Calculations on the (001) surface plane of NiVO₄ in C2/m (6.0 Å slab) with SevenNet-0 (machine-learned potential) yield a surface energy of 0.3 J/m².
Calculations on the (110) surface plane of Ta₈Ag in I4/mmm (13.6 Å slab) with r²SCAN+SOC (remark: doubtful: it includes the strain energy of another functional's geometry) yield a surface energy of 3.0 J/m².
With HSE06, we obtain for the (100) surface plane of SrNiGa₃ in I4mm (6.4 Å slab) (remark: doubtful: it includes the strain energy of another functional's geometry) a surface energy of 1.0 J/m².
With PBEsol, we obtain for the (010) surface plane of BaHOBr in Pnma (4.3 Å slab) a surface energy of 0.3 J/m².
Calculations on the (010) surface of TaCo2B4 in Immm (7.8 Å film) with BEEF-vdW (remark: doubtful: it includes the strain energy of another functional's geometry) yield a surface energy of 3.6 J/m².
Calculations on the (112̄0) surface plane of VSnO₂ in R3̄m (4.6 Å slab) with r2SCAN yield a surface energy of 1.1 J/m².
Calculations on the (100) surface of Pd5Te2 in C2/m (12.4 Å film) with SG4 (remark: doubtful: it includes the strain energy of another functional's geometry) yield a surface energy of 1.3 J/m².
Calculations on the (112̄0) surface plane of ZnSnSbBi in R3m (4.5 Å slab) with LDA (remark: doubtful: it includes the strain energy of another functional's geometry) yield a surface energy of 0.4 J/m².
Calculations on the (110) surface plane of B2 YbIr (11.6 Å slab) with HSE06 (remark: doubtful: it includes the strain energy of another functional's geometry) yield a surface energy of 1.2 J/m².
With PBEsol, we obtain for the (001) surface plane of perovskite YbVO₃ (5.2 Å slab) a surface energy of 1.3 J/m².
Calculations on the (010) surface of CsPdBr3 in C2/m (5.4 Å film) with HSE12+SOC (remark: doubtful: it includes the strain energy of another functional's geometry) yield a surface energy of 0.0 J/m².
Calculations on the (100) surface plane of Ce₂Pd₂Pb in P4/mbm (3.9 Å slab) with HSEsol (remark: doubtful: it includes the strain energy of another functional's geometry) yield a surface energy of 1.4 J/m².
Calculations on the (11-20) surface of Ti2Cr2C3N in R-3m (5.9 Å film) with r²SCAN+rVV10 yield a surface energy of 3.1 J/m².
With PET-OMat-S+D3(BJ) (machine-learned potential), we obtain for the (010) surface plane of GaAlS₂Se in Cm (11.2 Å slab) a surface energy of 0.5 J/m².
Calculations on the (101̄0) surface plane of Au₂SnSb in R3̄m (11.7 Å slab) with r2SCAN (remark: doubtful: the cell, or its vacuum, may be too small for this result) yield a surface energy of 0.7 J/m².
With r²SCAN+D3(BJ)-ATM, we obtain for the (100) surface of In2Al3P3As2 in Imm2 (8.1 Å film) a surface energy of 0.9 J/m².
Calculations on the (010) surface of Sn2Si5C in Cm (3.9 Å film) with HSE06 (remark: doubtful: it includes the strain energy of another functional's geometry) yield a surface energy of 0.9 J/m².
Calculations on the (100) surface plane of Ta₃Mo in I4/mmm (6.9 Å slab) with r2SCAN yield a surface energy of 2.7 J/m².
With r2SCAN, we obtain for the (010) surface plane of double perovskite La₂NiRuO₆ (8.5 Å slab) a surface energy of 1.4 J/m².
Calculations on the (11-20) surface of LaTaSi3 in P63/mmc (12.4 Å film) with PET-OMAD-S (machine-learned potential) yield a surface energy of 1.6 J/m².
Calculations on the (010) surface plane of Hf₂TiN in Immm (10.2 Å slab) with r²SCAN+D3(BJ)-ATM yield a surface energy of 2.2 J/m².
With HSE12s, we obtain for the (110) surface plane of MgAu₂Bi in P4/mmm (9.7 Å slab) (remark: doubtful: it includes the strain energy of another functional's geometry) a surface energy of 0.6 J/m².
Calculations on the (110) surface plane of LiTaCoAl in F4̄3m (8.3 Å slab) with HISS (remark: doubtful: it includes the strain energy of another functional's geometry) yield a surface energy of 2.5 J/m².
With WC, we obtain for the (110) surface plane of Mg₂AuAg in Fm3̄m (11.5 Å slab) (remark: doubtful: it includes the strain energy of another functional's geometry) a surface energy of 1.0 J/m².